Relaxed structures from a DFT study of randomly placed Nb atoms on Ru sites in Ru (P63/mmc); 6.2 per 100 lattice sites

They can include metastable forms, forms that only their symmetry keeps from distorting, and reference structures, such as a clean host or a free molecule. Many lattices were held, and may come from another functional. Learned potentials proposed many of the starting structures, and made any amorphous part.

A periodic cell (12 Nb and 180 Ru atoms), relaxed in PBEsol with the lattice free:
192
Lattice="5.4035 -9.3601 -8.5476 10.8026 -0.0026 8.5478 -5.3998 -9.359 8.5488" pbc="T T T"
Ru 4.052 -8.578 -5.385
Ru 6.745 -8.577 -5.376
Ru 5.412 -10.885 -5.338
Ru 4.016 -10.129 -3.257
Ru 6.792 -10.115 -3.251
Ru 4.01 -5.484 -3.258
Ru 2.688 -12.478 -3.18
Ru 5.409 -12.483 -3.219
Ru 9.457 -10.165 -3.234
Ru 2.706 -7.78 -3.238
Ru 5.403 -7.822 -3.248
Ru 8.087 -7.778 -3.247
Nb 9.469 -8.549 -1.151
Nb 2.705 -15.609 -1.067
Ru 4.033 -13.258 -1.11
Ru 6.791 -13.302 -1.086
Ru 1.336 -13.245 -1.062
Ru 8.118 -10.975 -1.096
Nb 5.412 -10.895 -1.144
Ru 10.842 -10.936 -1.082
Nb 1.377 -8.639 -1.07
Ru 4.052 -8.571 -1.073
Ru 6.765 -8.568 -1.063
Ru 12.186 -8.594 -1.069
Ru 2.698 -6.218 -1.064
Nb 5.388 -6.216 -1.089
Ru 8.139 -6.199 -1.087
Ru 1.36 -3.869 -1.077
Ru 2.682 -10.967 -1.046
Ru 4.015 -3.877 -1.043
Ru 0.018 -3.117 1.039
Ru 5.39 -3.115 1.021
Ru 0.014 -17.157 1.054
Ru 2.697 -17.185 1.089
Ru 4.061 -14.857 1.103
Ru 6.77 -14.858 1.071
Ru 1.331 -14.816 1.082
Ru -0.006 -12.49 1.096
Ru 2.682 -12.482 1.057
Ru 8.129 -12.519 1.072
Ru 10.816 -12.523 1.063
Ru 1.353 -10.171 1.109
Ru 14.857 -10.152 1.055
Ru 4.004 -10.118 1.111
Ru 6.741 -10.091 1.11
Ru 12.181 -10.123 1.052
Ru -0.009 -7.813 1.132
Ru 2.709 -7.775 1.1
Ru 5.399 -7.828 1.101
Ru 8.071 -7.772 1.092
Ru 10.835 -7.773 1.094
Ru 13.498 -7.798 1.068
Ru 1.36 -5.457 1.109
Ru 6.747 -5.46 1.086
Ru 9.453 -5.462 1.077
Ru 4.034 -5.446 1.125
Ru 2.691 -3.11 1.076
Ru 1.349 -0.774 1.059
Nb 5.411 -12.508 1.16
Nb 9.453 -10.172 1.153
Ru 4.064 -17.934 3.22
Ru 0 -15.597 3.222
Ru 2.709 -15.61 3.163
Ru 5.406 -15.594 3.204
Ru 8.105 -15.609 3.216
Ru -1.375 -13.266 3.162
Ru 1.369 -13.254 3.19
Ru 9.45 -13.265 3.211
Ru 12.13 -13.272 3.193
Ru -0.006 -10.908 3.2
Ru 2.703 -10.932 3.232
Ru 5.395 -10.896 3.247
Ru 10.822 -10.943 3.235
Ru 13.495 -10.896 3.179
Ru -1.352 -8.588 3.215
Ru 1.36 -8.59 3.204
Ru 6.76 -8.578 3.248
Ru 9.437 -8.561 3.211
Ru 12.152 -8.592 3.211
Ru 0.025 -6.268 3.205
Ru 5.378 -6.266 3.197
Ru 8.122 -6.27 3.22
Ru 13.5 -6.251 3.156
Ru 2.703 -6.237 3.244
Ru 10.805 -6.223 3.224
Nb -1.359 -3.893 3.185
Ru 1.383 -3.901 3.202
Ru 4.03 -3.894 3.224
Nb 6.761 -3.896 3.218
Ru 9.487 -3.892 3.197
Ru 2.693 -1.565 3.175
Ru 5.408 -1.529 3.195
Ru 4.032 -13.276 3.253
Ru 6.788 -13.283 3.255
Ru 8.07 -10.954 3.261
Ru 4.052 -8.586 3.251
Ru 8.104 -17.164 5.348
Ru 5.439 -17.142 5.293
Ru 1.392 -14.836 5.294
Ru 9.452 -14.831 5.341
Ru 12.143 -14.813 5.308
Ru -2.732 -12.46 5.327
Ru 2.736 -12.467 5.345
Ru 5.415 -12.493 5.333
Ru 12.153 -10.163 5.315
Ru -1.366 -10.115 5.336
Ru 1.369 -10.113 5.338
Ru 9.452 -10.139 5.334
Ru -2.707 -7.831 5.31
Ru 2.694 -7.794 5.337
Ru 5.407 -7.8 5.343
Ru 10.791 -7.812 5.297
Ru -1.345 -5.475 5.32
Ru 1.345 -5.469 5.32
Ru 4.059 -5.45 5.349
Ru 9.417 -5.441 5.302
Ru 12.169 -5.445 5.306
Ru 2.705 -3.123 5.337
Ru 5.384 -3.118 5.347
Ru 6.746 -0.766 5.336
Ru 4.067 -14.831 5.359
Ru 6.762 -14.83 5.354
Nb -0.007 -12.494 5.352
Ru 8.115 -12.486 5.371
Ru 10.793 -12.498 5.359
Ru 4.041 -10.135 5.376
Ru 6.765 -10.123 5.365
Ru 0 -7.801 5.357
Ru 8.095 -7.798 5.368
Ru 6.746 -5.485 5.373
Ru 8.125 -3.106 5.38
Ru 10.794 -3.144 5.353
Ru 2.684 -10.921 7.44
Ru 5.419 -10.929 7.449
Ru 6.751 -3.911 7.449
Ru 9.463 -17.932 7.474
Ru 5.426 -15.556 7.492
Ru 8.102 -15.603 7.477
Ru 10.774 -15.611 7.486
Ru 4.07 -13.257 7.484
Ru 6.767 -13.256 7.476
Ru 9.45 -13.279 7.482
Ru 1.383 -13.231 7.526
Ru 10.769 -10.954 7.483
Ru -2.698 -10.907 7.466
Ru 0.007 -10.894 7.495
Ru 8.103 -10.926 7.486
Ru -4.077 -8.607 7.471
Ru -1.326 -8.601 7.492
Ru 1.363 -8.582 7.482
Ru 4.057 -8.563 7.462
Ru 6.743 -8.582 7.496
Ru 9.41 -8.607 7.476
Ru 8.057 -6.252 7.496
Ru 0.046 -6.243 7.484
Ru 2.713 -6.247 7.477
Ru 5.389 -6.244 7.485
Nb 10.778 -6.184 7.461
Ru 4.05 -3.907 7.495
Ru 9.435 -3.873 7.5
Ru 10.803 -1.557 7.468
Ru 8.094 -1.535 7.471
Ru 6.761 -14.815 9.621
Ru 9.455 -14.838 9.606
Ru 2.723 -12.481 9.597
Ru 5.42 -12.507 9.611
Ru 8.109 -12.473 9.602
Ru -1.353 -10.142 9.63
Ru 1.333 -10.142 9.629
Nb 4.063 -10.133 9.62
Ru 6.79 -10.142 9.622
Ru 9.451 -10.139 9.603
Ru 0.004 -7.798 9.615
Ru 2.694 -7.785 9.619
Ru 5.429 -7.785 9.627
Ru 8.108 -7.803 9.619
Ru 4.053 -5.463 9.616
Ru 6.762 -5.462 9.631
Ru 9.445 -5.466 9.62
Ru 8.069 -3.104 9.589
Ru 6.761 -13.245 11.739
Ru 1.369 -8.591 11.737
Ru 6.744 -8.594 11.742
Ru 2.698 -10.887 11.788
Ru 5.422 -10.932 11.784
Ru 8.115 -10.927 11.756
Ru 4.064 -8.562 11.785
Ru 5.397 -6.251 11.75
Ru 8.076 -6.281 11.776
Ru 4.053 -10.135 13.883
Ru 6.755 -10.135 13.89
Ru 5.423 -7.793 13.899

A periodic cell (12 Nb and 180 Ru atoms), relaxed in PBEsol with the lattice free:
192
Lattice="-8.0962 9.3555 -4.2738 -2.6972 4.6765 12.8159 10.8074 9.3659 -0.0007" pbc="T T T"
Ru -6.735 8.599 -3.257
Ru 2.673 15.611 -3.266
Ru -5.392 10.929 -3.218
Ru -2.705 10.926 -3.215
Ru -4.039 13.258 -3.21
Ru -1.352 13.258 -3.216
Ru 0.006 15.605 -3.211
Ru 1.336 17.936 -3.217
Nb -4.013 5.415 -1.157
Ru -1.3 5.452 -1.068
Ru 1.364 5.459 -1.065
Ru 2.708 7.744 -1.067
Ru -2.688 7.841 -1.081
Ru -0.02 7.768 -1.079
Ru -5.354 7.861 -1.13
Ru -1.361 10.142 -1.083
Nb 1.294 10.122 -1.062
Nb 4.132 10.147 -1.079
Ru -6.715 10.179 -1.08
Ru -4.061 10.154 -1.088
Ru -5.384 12.479 -1.099
Ru -2.698 12.489 -1.063
Ru -0.008 12.504 -1.083
Ru -1.354 14.828 -1.09
Ru 1.324 14.796 -1.083
Ru 4.051 14.79 -1.061
Ru -0.02 17.149 -1.079
Nb 2.733 17.163 -1.063
Ru -2.644 3.1 -1.03
Ru 6.788 10.108 -1.021
Ru 2.665 12.511 -1.031
Ru 5.431 12.476 -1.039
Ru -1.327 8.582 1.047
Ru -8.097 10.9 1.031
Ru -2.705 10.914 1.029
Ru -6.725 13.273 1.026
Ru -4.057 13.283 1.029
Ru -1.342 13.278 1.029
Ru -0.009 15.608 1.041
Nb 5.328 15.66 1.046
Ru 0.01 1.569 1.088
Ru -1.35 3.907 1.088
Ru 1.355 3.901 1.067
Ru 0.019 6.236 1.084
Ru 2.709 6.239 1.059
Ru 5.396 6.233 1.078
Ru -2.65 6.275 1.066
Ru 1.36 8.544 1.092
Ru -6.755 8.642 1.094
Ru -4.013 8.6 1.056
Ru 4.047 8.55 1.102
Ru 6.747 8.563 1.071
Ru -5.402 10.939 1.071
Ru -0.024 10.937 1.121
Ru 2.711 10.925 1.121
Ru 5.425 10.902 1.127
Ru 8.124 10.911 1.066
Ru 4.058 13.209 1.076
Ru 6.756 13.225 1.097
Ru 1.34 13.263 1.051
Ru -2.696 15.584 1.067
Ru 2.62 15.584 1.101
Ru -1.341 17.926 1.067
Ru 1.337 17.945 1.11
Ru 0.003 3.124 3.208
Ru -1.296 5.464 3.206
Ru 1.365 5.475 3.194
Ru 4.05 5.469 3.193
Ru -5.388 7.84 3.234
Ru -2.688 7.828 3.204
Ru -0.006 7.79 3.216
Ru 2.713 7.79 3.232
Ru 5.404 7.792 3.217
Ru -6.735 10.133 3.231
Ru -4.068 10.12 3.197
Ru -1.348 10.086 3.182
Ru 1.365 10.114 3.171
Ru 4.061 10.125 3.207
Ru 6.777 10.121 3.228
Ru 9.448 10.154 3.19
Ru 5.397 12.439 3.204
Ru 8.136 12.436 3.209
Nb -8.085 12.491 3.186
Ru -5.388 12.477 3.196
Nb -2.688 12.481 3.206
Ru 0.033 12.508 3.179
Ru 2.672 12.47 3.21
Ru 1.336 14.814 3.228
Ru 4.039 14.816 3.19
Ru -4.048 14.855 3.199
Ru -1.333 14.857 3.198
Ru -2.692 17.162 3.201
Ru 0.006 17.152 3.207
Ru 2.716 17.169 3.18
Ru 1.337 19.486 3.211
Nb -4.016 5.417 3.286
Ru -1.371 3.904 5.305
Ru 2.708 6.237 5.336
Ru 1.359 8.539 5.343
Ru -4.025 8.585 5.338
Ru -1.347 8.551 5.349
Ru 4.053 8.576 5.348
Ru -5.395 10.935 5.327
Nb -0.006 10.925 5.332
Ru 2.731 10.873 5.347
Ru 8.112 10.921 5.344
Nb 4.058 13.248 5.33
Ru -5.399 15.608 5.341
Ru -2.697 15.605 5.33
Ru -0.002 15.597 5.327
Ru 2.67 15.636 5.322
Ru -4.046 17.932 5.337
Ru -1.355 17.944 5.325
Ru 4.049 17.959 5.327
Ru 0.009 20.279 5.328
Ru 0.019 6.234 5.358
Ru -2.665 6.267 5.371
Ru -8.085 10.908 5.356
Ru -2.732 10.901 5.377
Ru 5.421 10.875 5.364
Ru 6.793 13.226 5.379
Ru -9.465 13.267 5.365
Ru -6.726 13.273 5.367
Ru -4.057 13.271 5.372
Ru -1.354 13.306 5.377
Ru 1.341 13.299 5.354
Ru 5.408 15.636 5.376
Ru 1.364 17.953 5.357
Ru -5.368 7.837 7.439
Ru -8.082 12.49 7.433
Ru -2.699 12.474 7.448
Ru 6.779 14.805 7.423
Ru -2.698 17.168 7.445
Ru -0.011 17.159 7.417
Ru 2.722 17.158 7.422
Ru 1.359 19.512 7.431
Ru -1.346 5.49 7.488
Ru 1.375 5.497 7.478
Ru -2.705 7.81 7.506
Ru 0.002 7.804 7.481
Ru 2.707 7.807 7.487
Ru -6.744 10.148 7.494
Ru -4.043 10.132 7.474
Ru -1.352 10.126 7.514
Ru 1.375 10.118 7.504
Ru 4.053 10.137 7.474
Ru 6.769 10.139 7.495
Ru 2.69 12.444 7.499
Ru -5.392 12.486 7.478
Ru 0.004 12.491 7.495
Ru 5.418 12.471 7.53
Ru 8.091 12.47 7.51
Ru -6.743 14.833 7.474
Ru -4.047 14.827 7.466
Ru -1.365 14.817 7.482
Ru 1.359 14.813 7.483
Ru 4.053 14.802 7.467
Ru -5.395 17.157 7.483
Ru -1.343 19.488 7.465
Ru 0.014 21.835 7.493
Ru -0.015 15.578 9.533
Ru 4.082 17.953 9.546
Ru 0.016 6.231 9.608
Ru -2.66 6.251 9.626
Ru -4.019 8.6 9.627
Ru -1.343 8.566 9.629
Ru 1.356 8.569 9.622
Ru -5.362 10.946 9.559
Ru -2.688 10.926 9.61
Ru 0.009 10.912 9.594
Ru 2.71 10.9 9.64
Ru 5.406 10.91 9.632
Ru -8.102 10.966 9.574
Ru -1.363 13.229 9.592
Ru 1.354 13.233 9.604
Ru 4.037 13.221 9.598
Ru 6.767 13.23 9.636
Ru -6.736 13.272 9.589
Ru -4.025 13.27 9.597
Ru -2.718 15.614 9.569
Ru 2.697 15.58 9.563
Nb 5.421 15.599 9.609
Ru -1.378 17.936 9.591
Nb 1.361 17.923 9.624
Ru -1.334 5.481 11.749
Ru 0.015 7.795 11.741
Ru 1.353 10.125 11.744
Ru 4.063 10.13 11.741
Ru 5.409 12.469 11.736
Ru -2.691 7.792 11.764
Ru 2.724 12.44 11.755
Ru 6.804 14.813 11.761

A periodic cell (12 Nb and 180 Ru atoms), relaxed in PBEsol with the lattice free:
192
Lattice="1.3526 -2.3403 12.8179 -12.1621 -7.0253 -0.002 6.7456 -11.6907 -4.2687" pbc="T T T"
Ru 1.298 -14.842 -3.254
Ru -5.414 -17.183 -3.206
Ru -2.719 -17.157 -3.222
Ru -4.065 -14.814 -3.189
Ru -1.364 -14.821 -3.233
Ru -0.049 -12.459 -3.189
Nb 2.697 -12.491 -3.197
Ru 5.428 -12.469 -3.203
Ru 4.07 -10.114 -3.19
Ru -4.057 -17.922 -1.081
Ru -5.426 -15.608 -1.108
Ru -2.702 -15.602 -1.124
Ru -0.043 -15.578 -1.072
Ru -6.729 -13.269 -1.071
Ru -1.388 -13.266 -1.101
Ru -4.076 -13.229 -1.127
Ru 1.317 -13.208 -1.066
Ru -8.111 -10.892 -1.115
Ru -5.418 -10.924 -1.066
Ru -2.707 -10.904 -1.061
Ru -0.015 -10.898 -1.111
Ru 5.398 -10.914 -1.078
Ru -6.76 -8.566 -1.067
Ru -4.063 -8.572 -1.095
Ru -1.357 -8.558 -1.089
Ru 1.342 -8.579 -1.075
Ru 4.046 -8.559 -1.065
Ru -2.714 -6.238 -1.099
Ru 0.01 -6.237 -1.082
Ru 2.673 -6.249 -1.083
Ru 1.366 -3.907 -1.071
Ru 4.071 -13.211 -1.03
Ru 2.689 -10.889 -1.041
Ru -2.72 -17.181 1.023
Ru -2.724 -12.453 1.014
Ru -9.476 -10.115 1.048
Ru -4.08 -10.119 1.03
Ru -1.359 -10.097 1.013
Ru -2.719 -7.799 1.035
Ru -4.055 -5.479 1.032
Ru -1.375 -5.491 1.016
Ru 1.319 -5.435 1.044
Ru -2.697 -3.14 0.975
Ru 0.03 -3.089 1.014
Ru -5.423 -17.19 1.071
Ru -6.802 -14.853 1.051
Ru -1.346 -14.86 1.083
Nb -4.068 -14.815 1.065
Ru 1.334 -14.839 1.127
Nb -8.12 -12.476 1.07
Nb -0.037 -12.467 1.1
Ru 2.716 -12.466 1.051
Ru 5.4 -12.487 1.073
Ru -5.402 -12.432 1.069
Ru -6.742 -10.108 1.059
Ru 1.35 -10.127 1.066
Ru 4.042 -10.129 1.062
Ru -10.801 -7.793 1.061
Ru -8.11 -7.804 1.064
Ru -5.419 -7.787 1.056
Ru -0.004 -7.804 1.06
Ru 2.687 -7.824 1.066
Ru -6.767 -5.457 1.067
Nb -1.25 -3.855 3.11
Ru -4.076 -17.957 3.166
Nb -1.363 -17.94 3.208
Ru -5.408 -15.605 3.193
Ru -0.004 -15.575 3.217
Ru 2.697 -15.608 3.206
Ru -6.739 -13.267 3.245
Ru -4.078 -13.254 3.237
Ru 4.047 -13.242 3.239
Ru 6.756 -13.231 3.235
Ru -8.096 -10.875 3.215
Ru -5.454 -10.919 3.191
Nb -2.695 -10.919 3.193
Ru 0.022 -10.896 3.249
Ru 2.695 -10.915 3.189
Ru 5.368 -10.93 3.174
Ru -9.463 -8.576 3.195
Ru -6.749 -8.582 3.194
Ru 1.371 -8.596 3.176
Ru 4.049 -8.573 3.195
Ru -4.076 -8.549 3.192
Ru -1.365 -8.545 3.168
Ru -5.427 -6.268 3.189
Ru -2.711 -6.292 3.174
Ru 2.675 -6.253 3.226
Ru -8.111 -6.245 3.207
Ru 0.03 -6.241 3.152
Nb -4.104 -3.903 3.195
Ru 1.404 -3.907 3.199
Ru 0.036 -1.499 3.213
Ru -2.712 -15.579 3.259
Ru -1.356 -13.301 3.252
Ru 1.375 -13.261 3.259
Ru -4.045 -19.524 5.344
Nb -5.416 -17.178 5.346
Ru -6.787 -14.825 5.332
Ru -8.131 -12.463 5.291
Ru -5.393 -12.456 5.338
Ru -0.007 -12.474 5.33
Ru 2.704 -12.478 5.34
Ru 5.398 -12.512 5.342
Ru -9.466 -10.142 5.349
Ru 4.016 -10.133 5.338
Nb 0.023 -7.858 5.347
Ru -10.807 -7.79 5.338
Ru -8.106 -7.836 5.306
Ru -2.753 -7.84 5.338
Ru -6.746 -5.457 5.306
Ru 0.009 -17.151 5.367
Ru -2.697 -17.142 5.407
Ru -4.053 -14.791 5.354
Ru -1.356 -14.831 5.373
Ru 1.333 -14.819 5.363
Ru 4.022 -14.815 5.375
Ru -2.707 -12.495 5.398
Ru -1.359 -10.175 5.397
Ru 1.361 -10.172 5.37
Ru -6.75 -10.146 5.362
Ru -4.083 -10.131 5.372
Ru -5.422 -7.814 5.356
Ru 2.746 -7.798 5.36
Ru -4.091 -5.482 5.367
Nb -1.422 -5.426 5.404
Ru 1.369 -5.426 5.351
Ru -2.721 -3.09 5.428
Ru 0.045 -3.09 5.375
Ru 2.676 -15.599 7.442
Ru -4.044 -17.964 7.522
Ru -1.349 -17.939 7.468
Ru -5.378 -15.609 7.524
Ru -2.716 -15.595 7.49
Ru -0.004 -15.592 7.485
Nb -6.761 -13.262 7.479
Ru -4.033 -13.268 7.503
Ru -1.342 -13.255 7.495
Ru 1.352 -13.256 7.485
Ru 6.749 -13.252 7.484
Ru 4.051 -13.246 7.473
Ru -8.116 -10.889 7.474
Ru -5.403 -10.897 7.489
Ru -2.706 -10.919 7.473
Ru -0.003 -10.918 7.487
Ru 2.701 -10.928 7.48
Ru 5.379 -10.922 7.511
Ru -9.483 -8.607 7.479
Ru -6.738 -8.611 7.489
Ru -4.051 -8.571 7.502
Ru -1.375 -8.582 7.52
Ru 1.373 -8.589 7.521
Ru 4.04 -8.61 7.481
Ru -5.385 -6.253 7.496
Ru -2.705 -6.269 7.533
Ru 2.665 -6.25 7.472
Ru -1.346 -3.87 7.529
Ru 1.364 -3.916 7.481
Ru 0.015 -6.231 7.552
Ru -5.421 -17.158 9.59
Ru -4.065 -14.805 9.601
Ru -1.36 -14.813 9.588
Ru -8.139 -12.467 9.62
Ru -5.382 -12.469 9.632
Ru -2.709 -12.476 9.621
Ru -0.012 -12.468 9.589
Ru 2.675 -12.459 9.598
Ru -6.754 -10.154 9.615
Ru -1.361 -10.152 9.619
Ru -9.452 -10.143 9.621
Ru -4.059 -10.139 9.62
Ru 1.346 -10.144 9.629
Ru 4.039 -10.136 9.622
Ru -8.111 -7.828 9.643
Ru -5.417 -7.808 9.619
Ru -2.709 -7.807 9.646
Ru -0.007 -7.813 9.619
Ru 2.707 -7.778 9.61
Ru -4.058 -5.465 9.613
Ru -1.365 -5.468 9.605
Ru 1.365 -5.459 9.637
Ru 0.026 -3.11 9.62
Ru -6.765 -14.843 9.676
Ru -8.094 -10.914 11.75
Ru -4.066 -8.577 11.747
Ru -5.406 -6.26 11.742
Ru 0.012 -6.251 11.733
Ru -2.707 -6.249 11.749
Ru -1.324 -3.898 11.693
Ru 1.359 -3.881 11.727
Ru -9.463 -8.579 11.762
Ru -6.749 -8.591 11.764
